Computed values

When an In dopant on a Pb site (In_Pb) in Rb2PbTe2 in Ibam (1 of 6 replaced) is calculated with HSE, the calculated widest gap near the Fermi level is 0.765 eV, the calculated gap between filled and empty levels is 0.472 eV, the net spin moment of the cell is 1 μB and the largest spin moment on one atom is 0.223 μB.